Simulation summary

According to SCAN, PbZrTe3 (P4mm) (remark: doubtful) has an average electron effective mass of 0.52 m_e.